HfZnLaAs3 [P21/m]
functional: PET-OMat-S (machine-learned potential)
compression modulus: 67 GPa

HfHgF6 [R-3]
functional: HSE06+BSE
electron–hole binding energy of the lowest direct excitonic state: 3.152 eV
lowest bright exciton energy: 5.111 eV
refractive index n at 589 nm with electron-hole interaction: 1.532

In2RuZr6 [P-62m]
functional: DFT-PBEsol
compression modulus: 110 GPa

Sr2PdZnN [P4/mmm]
functional: DFT (LDA)
volume per atom: 19.9 Å³/atom

ZnMgGeO4 [Imma]
functional: HLE16
effective mass of electrons: 0.35 m_0

TiHfZnMgN4 [P2/m], under biaxial strain of -1.2% in the (001) plane
functional: DFT-PBEsol
strain energy: 4.405 meV per atom
mean in-plane stress (negative in compression): -5.785 GPa

Hf2SnS2Se4 [P3m1], +3% biaxial strain in the (0001) plane, other dimensions held
functional: rVV10
strain energy: 18.68 meV per atom
mean in-plane stress (negative in compression): 3.718 GPa

GaRb2F5 [P4/mmm]
functional: r²SCAN+SOC
remark: doubtful
hole eff. mass (directional harmonic avg.): 5.027 m_0